{"compound": "monoclinic HfO2", "space_group": "P21/c", "system": "pair made of hafnium-site tantalum and oxygen-site nitrogen, on the O site with 4 Hf neighbours at a mean 2.20 Å, net spin 1 μB at charge -1 and 2 μB at charge -2", "method": "r2SCAN", "remark": "the pair isn't bound at some charges; one charge would lose its carrier to a band; the host also self-traps holes; such values missed their lab check", "spectral width of the emission at T = 0 K (h⁺ capture, initial q = -2) [eV]": 0.48}
{"compound": "4H-SiC", "system": "pair made of the fluorine interstitial and silicon-site magnesium, on the quasi-cubic site of Si, net spin 2 μB at charge +1 and 1 μB at charge 0", "method": "HISS", "remark": "the spin is unsure; such values missed their lab check", "photoluminescence linewidth at 0 K for recombination of a conduction-band electron with the defect in charge state +1 [eV]": 0.37}